* Ir1 Te2 Zr6 (P31m, #157), neutral Ir-on-Te antisite defect, 27 atoms per supercell: HSE06 density of states within about 0.4 eV of the Fermi energy 0.585 states/eV per atom
* Ga1 Mg5 Sn1 (P4/mmm, #123), Cd replacing Ga, 1 in every 8 substituted: PBEsol (remark: doubtful) density of states within about 0.4 eV of the Fermi energy 0.292 states/eV per atom
* Fe9 La1 Nb2 (C2/m, #12), Hf replacing Nb, 1 in every 6 substituted: r2SCAN density of states within about 0.4 eV of the Fermi energy 0.726 states/eV per atom, spin polarization near EF -13.84 %, total spin moment ms of the cell 55.85 μB, maximum site-projected spin moment 2.719 μB
* ThSi2-type YSi2 (I41/amd): HSE06 density of states within about 0.4 eV of the Fermi energy 0.331 states/eV per atom
* Pt2S2SeTe (Cm), neutral Se-on-Te antisite (site 2 of 2), 36-atom cell: HSE12 (remark: doubtful: the average over energy may be far from the value at the Fermi level itself, and can even change the other way) density of states within about 0.4 eV of the Fermi energy 0.044 states/eV per atom
* Hf1 Ni1 Ru1 Zn1 (Pmmm, #47): MS-B86bl density of states within about 0.4 eV of the Fermi energy 0.257 states/eV per atom
* Al9 Cu2 Pt4 (P-1, #2), Ag replacing Cu, 1 in every 4 substituted: LDA density of states within about 0.4 eV of the Fermi energy 0.215 states/eV per atom
* C2 Ta1 V1 (P3, #143), neutral Ta vacancy (site 1 of 3), 36 atoms per supercell: r²SCAN+SOC density of states within about 0.4 eV of the Fermi energy 0.451 states/eV per atom
* NiAs-type PtSn (P63/mmc), Zn substituting for Sn, 1 in 24: HSE06 density of states within about 0.4 eV of the Fermi energy 0.276 states/eV per atom
* Au1 Ga2 La1 (R-3m, #166), neutral La-on-Au antisite defect, 32 atoms per supercell: OFR2 density of states within about 0.4 eV of the Fermi energy 0.464 states/eV per atom
* Pt1 Ta1 (Pmma, #51): r2SCAN density of states within about 0.4 eV of the Fermi energy 0.501 states/eV per atom
* Cu1 La3 N3 (P4/mmm, #123), neutral La vacancy (6-fold site), 28 atoms per supercell: PBEsol density of states within about 0.4 eV of the Fermi energy 0.191 states/eV per atom
* C7 Hf3 Nb3 Ta1 (Cm, #8): PBEsol density of states within about 0.4 eV of the Fermi energy 0.282 states/eV per atom
* Ag5Al4 (I4/mmm), neutral Al vacancy, 27-atom cell: r²SCAN+D3(BJ) density of states within about 0.4 eV of the Fermi energy 0.288 states/eV per atom
* D022 NbPd3: r²SCAN-L density of states within about 0.4 eV of the Fermi energy 0.522 states/eV per atom
* Ag2 Ba1 Ge2 (I4/mmm, #139), Ga replacing Ge, 25% Ga substitution: r2SCAN density of states within about 0.4 eV of the Fermi energy 0.367 states/eV per atom